DFT results

With PBEsol, we obtain for grain-boundary diffusion of Ta in the Σ9 (114)[1-10] symmetric tilt boundary of bcc Mo (remark: the same calculation in r2SCAN missed its lab check) an activation energy for migration of the Ta–vacancy pair on Mo sites along [1-10] of 2.05 eV, an activation energy for migration of the Ta–vacancy pair on Mo sites along [22-1] of 2.11 eV and a barrier to tantalum migration by an interstitial or interstitialcy mechanism along [22-1] of 2.09 eV.